DFT results

We ran r2SCAN+D4 on 1T-ZrTe2 and found that its exfoliation energy is 16.1 meV/Å² and its exfoliation energy without the dispersion term is 6 meV/Å².

We ran HSE06+D3 on RuMg3I8 [P63mc] and found that its net magnetic moment is 0.00 μB/atom.

When Zn7Mg3F20 [P2/m] is calculated with DFT-HSE06, the calculated least direct gap is 6.41 eV.

When Ti3Nb2WO14 [P21/m] is calculated with DFT-HSE06, the calculated least direct gap is 3.55 eV and the calculated band gap with spin-orbit coupling is 2.69 eV.

When the (0001) surface of Cs3In(O2)3 [R32] is calculated with DFT-r2SCAN, the ionization energy is 3.05 eV.

When Al6Fe6Ca [Immm] is calculated with DFT-r2SCAN, the bulk modulus is 115 GPa.

We ran DFT-HSE06 on Sr4SiTeSe [I212121] and found that its calculated least direct gap is 1.36 eV.

We ran r2SCAN+U+rVV10 on BiTiP3O12 [R-3] and found that its shear modulus is 37 GPa and its Young's modulus is 93 GPa.

When a TaCsN2(301) slab [I-42d] is calculated with DFT-r2SCAN, the surface energy is 1.60 J/m2.

We ran DFT-r2SCAN on a Ta4Ti4Sc17C21(010) slab [P-1] and found that its work function is 3.80 eV.

We ran r2SCAN+rVV10 on ZnCdTh2As2N2 [R-3m] and found that its formation energy is -1.28 eV/atom.

We ran DFT-r2SCAN on a Ga2Fe6N(211) slab [Fm-3m] and found that its surface energy is 1.77 J/m2.